Computed values

When tetragonal KTlSnTe₅ (#140) is calculated with r2SCAN+rVV10, the density is 6.14 g/cm³, the energy above competing phases is 8 meV/atom and the cohesive energy is 2.84 eV/atom. When hexagonal ScAuGe (#186) is calculated with DFT-HSE06, the calculated band gap is 0.00 eV. We ran r2SCAN, static, by perturbation theory on triclinic Ca(IO₃)(OH) (#1) and found that its powder-averaged static d is 6.66 pm/V and its largest static d for like polarisations is 15.00 pm/V. We ran r2SCAN+rVV10 on tetragonal Na₂SbBr₄ (#139) and found that its width of the clear window above the lowest plasmon is 0.52 eV, its width of the hyperbolic range of photon energy is 2.17 eV, its chroma C* is 72, its lightness L* is 80, its redness a* is -10 and its yellowness b* is 72.